ωB97M-V//ωB97X-D3(BJ) predicts that the gas-phase dissociation Hf(SiH3)(NMe2)3⁺ → Hf(NMe2)3⁺ + SiH3 (remark: not checked against measurements) has a dissociation energy at 0 K of 0.90 eV.
rev-vdW-DF2 predicts that an ordered monolayer of the thiol C12H26S (R-SH → RS* + ½ H2, R = dodecyl) on clean Pd(111) (molecular coverage 4.36 nm⁻², 2 per periodic cell) (remark: not checked against measurements; r2SCAN+rVV10's magnetism here may be an artefact) has a reaction energy per molecule (from the uncoated surface and the gas, negative if favourable) of -2.55 eV, a reaction energy per area (from the uncoated surface and the gas, negative if favourable) of -11.1 eV/nm² and a work function of the uncoated surface of 5.56 eV.
G0W0@ωB97X-D3(BJ)//ωB97X-D3(BJ) gives gaseous PdH(hfac) (name: (hexafluoroacetylacetonato)hydridopalladium) (remark: not checked against measurements) a binding energy of occupied level 7 (counted from the highest, with levels of like energy grouped) of 13.6 eV, a binding energy of occupied level 8 (counted from the highest, with levels of like energy grouped) of 14.4 eV, a binding energy of occupied level 9 (counted from the highest, with levels of like energy grouped) of 15.0 eV, a binding energy of occupied level 10 (counted from the highest, with levels of like energy grouped) of 15.4 eV, a binding energy of occupied level 11 (counted from the highest, with levels of like energy grouped) of 15.5 eV and a binding energy of occupied level 12 (counted from the highest, with levels of like energy grouped) of 16.0 eV.
rev-vdW-DF2 gives the reaction Rh(acac)(cod)* → Rh(CH3C(O)CHC(CH2)O)(cod)* + H* on Rh(100) (acac: acetylacetonate, cod: 1,5-cyclooctadiene) (remark: this method missed its lab check) an activation barrier from the adsorbed reactant of 0.57 eV and an energy of the transition state relative to the gas-phase reactant of -2.70 eV.
RPBE on rescaled rev-vdW-DF2 geometries gives outward diffusion of F at the Mo(111) surface (1.9 F atoms/nm², from its most stable site up to 2.15 Å deep to that on the surface) (remark: not checked against measurements) an overall barrier (without zero-point energy) of 0.65 eV.
DFT-r2SCAN gives tantalum trialuminide (TaAl<sub>3</sub>) (space group I4/mmm) (D0₂₂ structure, uniaxial compression along [110], other stresses relaxed) a Young's modulus (at small strain) of 322 GPa.
DFT-HSE06 predicts that a Ge dangling bond (backed by two Ge and one Si) with added OH near the interface of SiO2 on relaxed Si0.25Ge0.75(001) (0.5 Å from interface 2 on the Si<sub>0.25</sub>Ge<sub>0.75</sub> side) (remark: one site in one model; the site was built around H, so may be tight; a lower structure may be missing; not checked against measurements) has a passivation reaction energy (negative if exothermic) exchanging atoms with O2 molecules and H2 molecules (Fermi level at mid-gap of Si0.25Ge0.75) of -3.22 eV and a passivation reaction energy (negative if exothermic) from H2O, releasing 1/2 H2 (Fermi level at mid-gap of Si0.25Ge0.75) of -0.61 eV.
optB88-vdW//rev-vdW-DF2 gives CH3N(CH3)CH2CHN(CH3)CH3 adsorbed on Al-terminated NiAl(100) (remark: the same calculation in rev-vdW-DF2 missed its lab check) a formation energy (against CH4(g), NH3(g) and H2(g)) of 3.71 eV.
B3LYP-D4/C-PCM gives transition state 3 for aqueous-phase rupture of the Si–N bond by H<sub>2</sub>F<sub>3</sub>⁻ in a Si(NH<sub>2</sub>)<sub>3</sub>-NH<sub>2</sub> cluster representing silicon nitride (3 further explicit waters, etchant at 1 mol/L, associative path; at this point: Si-N breaks) a magnitude of the imaginary frequency of 82 cm-1.
r2SCAN+rVV10 gives the reaction Ni* + 2 Htfac(g) → Ni(tfac)2(g) + H2(g) (tfac = trifluoroacetylacetonate) at the added Ni atom (originally bonded to 3 Ni) on Ni(111) with an adatom (1.30 nm^2 surface supercell) (remark: not checked against measurements; another spin state is close in energy) an overall reaction energy per atom removed of -0.99 eV.
TASK on r2SCAN geometries gives In-site-doped In<sub>2</sub>O<sub>3</sub> (Ia-3) with [P]/([P] + [In]) = 3.12% (9.5×10²⁰ cm⁻³) (ordered array of neutral impurities, 6 nearest-neighbor O, pure host's r2SCAN lattice, local symmetry 2, spin-orbit coupling neglected) (remark: not checked against measurements) a number of free electrons per dopant of 2.
B3LYP-D4/C-PCM gives transition state 2 in the aqueous-phase scission of the Ge-O bond of Ge(OGeH<sub>3</sub>)<sub>2</sub>(OH)-OGeH<sub>3</sub>, a cluster model of GeO<sub>2</sub>, by intact-O-O H<sub>2</sub>O<sub>2</sub> (3 further explicit waters, etchant at 1 mol/L, associative path; at this point: H transfer) a Ge-O distance (bond to the leaving group) of 1.853 Å and a magnitude of the imaginary frequency of 540 cm-1.
HSE06 on r2SCAN geometries predicts that an O atom (neighbours Zn at 1.86 Å (which has 3 O), Ga at 1.87 Å (4 O), Ga at 1.89 Å (4 O); 3.33 Å from the defect) at an O vacancy (charge +2; the missing O was bonded to 2 In and 1 Ga; nearest metals In at 2.3 Å, In at 2.3 Å, Ga at 3.2 Å, Ga at 3.3 Å and Ga at 3.3 Å) in amorphous oxide with a metal composition of In:Ga:Zn = 1:1:2 (remark: such values missed their lab check; a learned potential made the glass; includes a lasting rearrangement of the glass) has a quadrupole coupling C_Q of ¹⁷O of 5.79 MHz and a field-gradient asymmetry η of 0.51.
DD-RSH-CAM predicts that the point defect Al<sub>i</sub> in ordered Mg<sub>0.5</sub>Zn<sub>0.5</sub>Se (space group P-4m2) (atomically ordered alloy) (remark: a lower state may be missing; a charge may not be stable; this method missed its lab check) has a transition level above valence band (+1/0) of 3.21 eV, a transition level below conduction band (+1/0) of 0.54 eV, a transition level above valence band (0/-1) of 3.31 eV and a transition level below conduction band (0/-1) of 0.44 eV.
HSE06-D3(BJ) on r2SCAN+rVV10 geometries gives a 0°-aligned MgCl<sub>2</sub>-on-HfS<sub>2</sub> heterobilayer shifting laterally from AbC AbC to AbC BcA registry (stacking written from the bottom layer up, anion sites capitalized, lattice mismatch fully accommodated by strain) (remark: not checked against measurements) a change in the electrostatic potential step (vacuum above minus below) of -26.1 mV and a switchable 2D polarization (half the magnitude of the change in the vertical dipole per area) of 0.115 pC/m.
DFT-r2SCAN gives Sb impurity in rhodium silicide (RhSi) (space group Pnma) (chemical potentials bounded by the elemental phases or spontaneous vacancy formation, competing compounds not considered) (remark: this method missed its lab check) an equilibrium activation energy of diffusion by Si vacancies, from its most stable site (Rh-rich) of 2.51 eV and an equilibrium activation energy of diffusion by Si vacancies, from its most stable site (Si-rich) of 4.20 eV.